DFT results

At the DFT-r2SCAN level, an O atom (bonded to 3 Ga; 3.05 Å from the defect) at an O vacancy holding two H (charge +2; as one H on metal and a hydroxyl; the missing O was bonded to 1 In, 2 Ga and 1 Zn; nearest metals Ga at 1.8 Å, Ga at 2.3 Å, In at 2.4 Å, Zn at 2.8 Å and Ga at 3.4 Å) in amorphous phase of In-Ga-Zn-O with 2:3:1 cation stoichiometry (remark: such values missed their lab check; a learned potential made the glass) shows a ¹⁷O quadrupolar coupling constant C_Q of 5.96 MHz and an electric-field-gradient (EFG) asymmetry η of 0.25.